crystal & case & functional & remark & bond dissociation energy at 0 K [eV] \\
\hline
the gas-phase dissociation BH2(OH) → BH(OH) + H & - & r2SCAN-D4//ωB97X-D3(BJ) & not checked against measurements & 4.21 \\
gas-phase dissociation SeMe(iPr) → SeMe + iPr & - & r2SCAN-D4//ωB97X-D3(BJ) & not checked against measurements & 2.28 \\
gas-phase dissociation Zr(NMe2)4 → Zr(NMe2)3 + NMe2 & - & ωB97M-V//ωB97X-D3(BJ) & not checked against measurements & 3.79 \\
gas-phase dissociation Hf(NMe2)(OMe) → Hf(NMe2) + OCH3 & - & B2GP-PLYP-D3(BJ)//ωB97X-D3(BJ) & not checked against measurements & 5.26 \\
gas-phase dissociation GeMe(NMe2) → GeMe + NMe2 & - & PBE0-D3(BJ)//ωB97X-D3(BJ) & not checked against measurements & 3.18 \\
cleavage of the Si(SiH$_3$)–SiH$_3$ bond in gas-phase Si(SiH$_3$)$_2$ & - & CCSD(T)//ωB97X-D3(BJ) & not checked against measurements & 2.66 \\
gas-phase dissociation CpH → C5H5 (SMILES [C]1=CCC=C1) + H & parent molecule: cyclopentadiene & r2SCAN-D4//ωB97X-D3(BJ) & not checked against measurements & 4.71 \\
gas-phase dissociation BMe2(NH3) → BMe2 + NH3 & - & ωB97M-V//ωB97X-D3(BJ) & not checked against measurements & 0.78 \\
gas-phase dissociation B(CH2SiMe3)Cl2 → B(CH2SiMe3)Cl + Cl & - & B2GP-PLYP-D3(BJ)//ωB97X-D3(BJ) & not checked against measurements & 5.16 \\
dissociation of gaseous Fe(C$_6$H$_6$) into Fe and C$_6$H$_6$ & - & CCSD(T)//ωB97X-D3(BJ) & not checked against measurements; some of this molecule's thresholds have a large triples correction & 0.82 \\
gas-phase dissociation ZrCl2(OiPr) → ZrCl(OiPr) + Cl & - & PBE0-D3(BJ)//ωB97X-D3(BJ) & not checked against measurements; a ground state's spin is unsure & 5.34 \\
gas-phase dissociation AlMe2(nBu) → AlMe(nBu) + CH3 & - & PBE0-D3(BJ)//ωB97X-D3(BJ) & not checked against measurements & 3.39 \\
gas-phase dissociation InH2Me → InHMe + H & - & CCSD(T)//ωB97X-D3(BJ) & not checked against measurements & 3.03 \\
the gas-phase dissociation HfF4 → HfF3 + F & - & ωB97M-V//ωB97X-D3(BJ) & not checked against measurements & 6.94 \\
gas-phase dissociation Pd(allyl)(NH2) → Pd(allyl) + NH2 & - & CCSD(T)//ωB97X-D3(BJ) & not checked against measurements & 3.13 \\
cleavage of the SeCl–NH$_2$ bond in gas-phase SeCl(NH$_2$) & - & ωB97M-V//ωB97X-D3(BJ) & not checked against measurements & 2.58 \\
gas-phase dissociation NbCl4(NHMe) → NbCl4 + NHMe & - & ωB97M-V//ωB97X-D3(BJ) & not checked against measurements & 2.51 \\
reaction TaF$_2$Cl$_3$(g) → TaF$_2$Cl$_2$(g) + Cl(g) & - & PBE0-D3(BJ)//ωB97X-D3(BJ) & not checked against measurements & 3.99 \\
the gas-phase dissociation GeF4(NHMe2) → GeF3(NHMe2) + F & - & PBE0-D3(BJ)//ωB97X-D3(BJ) & not checked against measurements & 5.11 \\
the gas-phase dissociation GeCl3(NSi2H6) → GeCl2(NSi2H6) + Cl & - & B2GP-PLYP-D3(BJ)//ωB97X-D3(BJ) & not checked against measurements & 3.88 \\
gas-phase dissociation GeH2(OMe2) → GeH(OMe2) + H & - & CCSD(T)//ωB97X-D3(BJ) & not checked against measurements & 3.03 \\
fragmentation of AsCl into arsenic and chlorine atoms in the vapor phase & - & ωB97M-V//ωB97X-D3(BJ) & not checked against measurements & 3.17 \\
gas-phase dissociation RuCp(allyl)(CO) → RuCp(CO) + allyl & - & r2SCAN-D4//ωB97X-D3(BJ) & not checked against measurements & 3.45 \\
gas-phase dissociation MeCH=NH → CH2CHNH + H & parent molecule: ethanimine & CCSD(T)//ωB97X-D3(BJ) & not checked against measurements & 3.91 \\
gas-phase dissociation InMe3(CO) → InMe3 + CO & - & B2GP-PLYP-D3(BJ)//ωB97X-D3(BJ) & not checked against measurements & 0.19 \\
cleavage of the ZnCl–O$_2$CH bond in gas-phase ZnCl(O$_2$CH) & - & ωB97M-V//ωB97X-D3(BJ) & not checked against measurements & 4.46 \\
reaction PtBr$_4$(g) → PtBr$_3$(g) + Br(g) & - & B2GP-PLYP-D3(BJ)//ωB97X-D3(BJ) & not checked against measurements; a ground state's spin is unsure & 1.75 \\
gas-phase dissociation Si(NMe2)(OMe)3 → Si(OMe)3 + NMe2 & - & r2SCAN-D4//ωB97X-D3(BJ) & not checked against measurements & 3.99 \\
gas-phase dissociation Mo(EtCp)H2 → MoH2 + EtCp & - & B2GP-PLYP-D3(BJ)//ωB97X-D3(BJ) & not checked against measurements & 3.67 \\
splitting of a free WBr₅ molecule into neutral WBr₄ and Br fragments & - & r2SCAN-D4//ωB97X-D3(BJ) & not checked against measurements & 2.19 \\
gas-phase dissociation SiCl2(thf) → SiCl(thf) + Cl & thf: tetrahydrofuran & ωB97M-V//ωB97X-D3(BJ) & not checked against measurements & 4.56 \\
reaction CrS$_2$(g) → CrS(g) + S(g) & - & CCSD(T)//ωB97X-D3(BJ) & not checked against measurements; some of this molecule's thresholds have a large triples correction & 3.37 \\